When the zirconium-scandium pair (Zr_{Al}–Sc_{Al}) in AlN (aluminum nitride) (charge -1, spin 1, about Cs symmetry, nucleus: N with 3 Al at 1.87 to 1.89 Å, 1 Sc at 2.13 Å and 1 Zr at 2.71 Å, 2.71 Å from the atom with the most spin) is calculated with hybrid DFT (HSE06), the isotropic ¹⁴N hyperfine coupling a is -1.11 MHz, the axial ¹⁴N hyperfine coupling b (A∥ = a + 2b) is 0.64 MHz, the quadrupole coupling eQVzz/h of ¹⁴N is -1.24 MHz, the field-gradient asymmetry η is 0.85, the net spin on the atom (in its Voronoi cell) is 0.064 electrons and the net s spin on the atom (in its PAW sphere) is -0.001 electrons.